DFT results

monoclinic O₂Zr, Cl at the O position paired with a H interstitial, charge -1, spin 1/2, on the O site with 3 Zr at a mean 2.09 Å, about C1 symmetry by r2SCAN on HSE06 geometries -> summed spin population Σρ(Cl) 0.02 electrons, summed spin population Σρ(H) 0.01 electrons, summed spin population Σρ(O) 0.26 electrons, summed spin population Σρ(Zr) 0.71 electrons